At the PBE level, rock-salt magnesium selenide [Fm-3m] shows an average high-frequency dielectric constant of 6.617, a long-wavelength refractive index n$_∞$ averaged over polarisation directions of 2.572 and an optical birefringence (extraordinary minus ordinary) of 0.000. In the lab, MgSe (Fm-3m) shows an electronic permittivity of 5.95 (rock-salt) and a refractive index of 2.44 (rock salt, at 589 nm).
At the LDA level, cubic strontium fluoride (+2% (110) biaxial strain) shows a lowest optical-branch frequency at the BZ center (negative for an imaginary mode) of 212.3 cm-1.
According to PET-OMat-S (machine-learned potential), GeSi2O6 [C222] (+0.8% uniaxial strain along [001]) has an energy relative to the unstrained structure of 0.254 meV atom⁻¹ and a stress along the uniaxial loading direction (positive for tension) of 0.666 GPa.
According to PBE, ordered Cd$_{0.5}$Zn$_{0.5}$Te [P3m1] (-2.4% (0001) biaxial strain) has an energy relative to the unstrained structure of 9.293 meV atom⁻¹ and an avg. in-plane stress (+ = tension) of -1.938 GPa.